Crystal & Space group & Method & Remark & Average volume per atom [A^3/atom] \\
\hline
CoPd3Ni3 & Imm2 & PET-OMat-S (machine-learned potential) & - & 12.9 \\
PtPd3Te8 & C2/m, no. 12 & r2SCAN+D3(BJ) & - & 24.4 \\
Sr2Mg2AgAu3Zn2 & C2, no. 5 & PET-MAD-S 1.6 (machine-learned potential) & - & 22.3 \\
TaW2Mo & Imm2 & DFT (PBEsol) & - & 16.0 \\
CuIn6Bi & P4/mmm, no. 123 & DFT (PBEsol) & - & 24.2 \\
CsAu2P & Cmcm, no. 63 & hybrid DFT (HSE06) & - & 32.4 \\
SrBF5 & Amm2, no. 38 & DFT (r2SCAN) & - & 12.2 \\
Mn3Fe9Co2Ni & Cm, no. 8 & DFT (r2SCAN) & doubtful & 12.3 \\
Yb2NbAsO8 & I-4m2, no. 119 & DFT (r2SCAN) & - & 13.2 \\
Ga10AlInSb8As4 & P1, no. 1 & DFT (PBEsol) & - & 27.0 \\
ZnTaNbN4 & Imma, no. 74 & WC & - & 11.8 \\
BiSbSSe2 & P2/m, no. 10 & DFT (LDA) & - & 25.3 \\